Computed values

Bis(cyclopentadienyl)ruthenium adsorbed on a full inhibitor layer of butylphosphonic acid (bound by BuPO3H2 + OH* → PC4H10O3* + H2O; 0.7 per nm²) on SiOCH model surface of methylated a-SiO2 (2.8 Si-CH3/nm², 1.4 OH/nm²) (surface cell area 1.45 nm²) was studied in transition-state theory on optB88-vdW//r²SCAN+rVV10 (remark: not checked against measurements; one patch of a glass that a learned potential made; the slab may have a lower form; with estimated vibrations), where its Arrhenius parameter Ea of molecular desorption at 250 °C equals 0.81 eV, its decadic logarithm of the molecular desorption rate constant in s⁻¹ at 150 °C equals 6.6, its decadic logarithm of the molecular desorption rate constant in s⁻¹ at 250 °C equals 8.4 and its decadic logarithm of the molecular desorption rate constant in s⁻¹ at 350 °C equals 9.7.